Formula  Symmetry  System  Method  E_vac − E_VBM [eV]
AgSCO3F3  R-3  sheet, 2 layers  HSE06+D3(BJ)  8.07
ZrO2 (zirconia)  -  (001) film, thickness of about 8 Å, with substitution of the outermost O by S  WC  6.59
HfSe4Te  -  S at the Se position (S_Se) (next to 2 Hf and 1 Te) in a sheet, substituted fraction x = 1/24  optPBE-vdW  5.85
HfO2 (hafnium oxide)  Pbcn  (001) surface, 10.4 Å thin film  r2SCAN+D3(BJ)  6.87